hexagonal BeO(11-20) covered by cubic CdTe(110) by r²SCAN+rVV10 with HSE06 band edges → valence band offset (CdTe relative to BeO) 3.06 eV, conduction band offset (CdTe relative to BeO) -5.25 eV
monoclinic AlNbO4(001) covered by hexagonal ZnO(10-10) by r²SCAN+rVV10 with HSE06 band edges → valence band offset (ZnO relative to AlNbO4) 1.19 eV, conduction band offset (ZnO relative to AlNbO4) -1.40 eV
Pmn21 Cu2MgSiS4(010) on F-43m GaSb(110) by r²SCAN+rVV10 with HSE06 band edges → valence band offset (Cu2MgSiS4 relative to GaSb) -1.31 eV, conduction band offset (Cu2MgSiS4 relative to GaSb) 1.18 eV
Pm-3m KMgH3(110) on R-3m B(11-20) by r²SCAN+rVV10 with HSE06 band edges → valence band offset (KMgH3 relative to B) -2.84 eV, conduction band offset (KMgH3 relative to B) -1.28 eV
hexagonal YCuO2(11-22) covered by tetragonal AlInAs2(100) [zincblende (110)], lattice match 2 by r²SCAN+rVV10 with HSE06 band edges → valence band offset (AlInAs2 relative to YCuO2) 1.19 eV, conduction band offset (AlInAs2 relative to YCuO2) -1.34 eV
orthorhombic InS(010) covered by rhombohedral RbHoSe2(11-20), lattice match 2 by r²SCAN+rVV10 with HSE06 band edges (remark: 4f levels left out) → valence band offset (RbHoSe2 relative to InS) 0.530 eV, conduction band offset (RbHoSe2 relative to InS) 1.21 eV
cubic GaN(110) covered by orthorhombic HfGeTe4(010) by r²SCAN+rVV10 with HSE06 band edges → valence band offset (HfGeTe4 relative to GaN) 1.80 eV, conduction band offset (HfGeTe4 relative to GaN) -0.549 eV
R-3m Cs2O(10-14) on Fd-3m Si(100), fit 2 by r²SCAN+rVV10 with HSE06 band edges → valence band offset (Cs2O relative to Si) -0.108 eV, conduction band offset (Cs2O relative to Si) 1.04 eV
cubic ZrOS(110) covered by cubic Tm2O3(110) by r²SCAN+rVV10 with HSE06 band edges (remark: 4f levels left out) → valence band offset (Tm2O3 relative to ZrOS) -1.25 eV, conduction band offset (Tm2O3 relative to ZrOS) 0.912 eV
double perovskite Ca3WO6(001) covered by tetragonal BaCu2O2(001) by r²SCAN+rVV10 with HSE06 band edges → valence band offset (BaCu2O2 relative to Ca3WO6) 1.61 eV, conduction band offset (BaCu2O2 relative to Ca3WO6) -0.430 eV
cubic BaSnO3(100) covered by hexagonal CuI(10-10) by r²SCAN+rVV10 with HSE06 band edges → valence band offset (CuI relative to BaSnO3) 1.93 eV, conduction band offset (CuI relative to BaSnO3) 1.93 eV
Pnma YAlO3(001) on Pnma Ca2Si(011), fit 2 by r²SCAN+rVV10 with HSE06 band edges → valence band offset (YAlO3 relative to Ca2Si) -4.95 eV, conduction band offset (YAlO3 relative to Ca2Si) 1.73 eV
Pm-3m SrTiO3(100) on R-3m NaYS2(10-14) by r²SCAN+rVV10 with HSE06 band edges → valence band offset (SrTiO3 relative to NaYS2) -1.67 eV, conduction band offset (SrTiO3 relative to NaYS2) -1.52 eV
P4mm BaTiO3(100) on P-43m Cu3TaTe4(110) by r²SCAN+rVV10 with HSE06 band edges → valence band offset (BaTiO3 relative to Cu3TaTe4) -2.92 eV, conduction band offset (BaTiO3 relative to Cu3TaTe4) -1.26 eV
cubic InP(111)A covered by cubic Na2S(111), lattice match 3 by r²SCAN+rVV10 with HSE06 band edges → valence band offset (Na2S relative to InP) -2.12 eV, conduction band offset (Na2S relative to InP) 0.0873 eV
rhombohedral TlBiTe2(10-14) covered by tetragonal SnO2(100) by r²SCAN+rVV10 with HSE06 band edges → valence band offset (SnO2 relative to TlBiTe2) -3.13 eV, conduction band offset (SnO2 relative to TlBiTe2) -0.474 eV